Simulation summary

tetragonal CdIn₂LaZn (space group #119) / PET-MAD-S 1.6 (machine-learned potential) (remark: without LO-TO splitting) / ω_max(Γ): 196 cm⁻¹
tetragonal AsNbO₄ (space group #88) / DFT-PBEsol (remark: without LO-TO splitting) / ω_max(Γ): 739 cm⁻¹
cubic CoGeMnZr (space group #216) / DFT (LDA) (remark: without LO-TO splitting) / ω_max(Γ): 251 cm⁻¹
Sc3GaO (space group Pm-3m) / PET-OMat-S (machine-learned potential) (remark: without LO-TO splitting) / ω_max(Γ): 499 cm⁻¹